[HSE06 on r2SCAN geometries] low-density amorphous structure of InGaZnO₄ at 5.53 grams per cubic centimetre, O atom (bonded to 3 Ga at 1.89 to 1.92 Å), sample 4, generated by quenching, no defect introduced (remark: such values missed their lab check; a learned potential made the glass): C_Q (e²qQ/h) of ¹⁷O = 5.55 MHz